According to DFT (r2SCAN), the (010) face of NaRh3O6 in #25 has an adsorption energy of H2O calculated with the r²SCAN functional of -0.80 eV.

At the DFT (r2SCAN) level, Fe4As5Se3 in P1 shows a theoretical density of 7.24 g cm⁻³, a ΔE vs. competing phases of 43 meV/atom, a cohesive energy of the solid of 3.59 eV/atom and a density of states at the Fermi energy of 0.20 per eV per atom.

At the DFT (r2SCAN) level, the (112) face of Li2Nd2Ge3 in #63 shows a work function of 3.53 eV.

According to DFT (r2SCAN), hR24-WB3 in R-3m has a surface energy γ of the lowest-energy face in its most stable termination of 2.89 J m-2 and a work function of the most stable termination of the lowest-energy surface of 6.00 eV.

At the DFT (r2SCAN) level, CdGa4O7 in #15 shows a V/N of 13.2 Å^3/atom.

At the r2SCAN, with the LDA for the positron level, Ag7AuF4 in P3m1 shows a lifetime of delocalized positrons in the perfect lattice of 137 ps.

According to DFT (r2SCAN), CsGaS2-mC16 has a shear modulus G of 8 GPa and a Young modulus of 21 GPa.

According to an optimally tuned hybrid with spin-orbit coupling, Li3Ag2AuGa4Al2O12 in C2/m has a calculated VBM–CBM gap of 3.68 eV.

At the r2SCAN+rVV10 level, NaSiTe2 in #114 shows a V/N of 33.2 Å^3/atom.

At the the study of a defect (r2SCAN+rVV10, against HSE06's band edges) level, interstitial H in Ga3Si4S3 in P3m1 shows an E_f(defect) at EF = (EV + EC)/2 for the most favorable chemical potentials of 1.51 eV.

According to DFT (r2SCAN), the (011) face of Cs8Pb7SnO12 in #6 (remark: a learned potential puts a cut that couldn't be used 0.31 J/m² lower) has a semilocal IP of 3.73 eV and a semi-local DFT electron affinity (EA) of 1.04 eV.

According to DFT (r2SCAN), EuAl35ON35 in #156 has a shear modulus G of 122 GPa and a Young modulus of 305 GPa.

According to DFT (PBEsol), TaS in #187 has a shear modulus G of 104 GPa and a Young modulus of 268 GPa.

According to DFT (r2SCAN), MgHfO3 in #185 has a V/N of 11.3 Å^3/atom.

At the DFT (r2SCAN) level, NiPb in #129 shows a V/N of 21.0 Å^3/atom.

According to DFT (r2SCAN), the (001) face of Ba4SrAs4 in #64 (remark: on (001), with the saddle 0.01 eV below the gas) has an energy barrier for dissociating gaseous NH3 on the surface (r²SCAN) of 0.00 eV.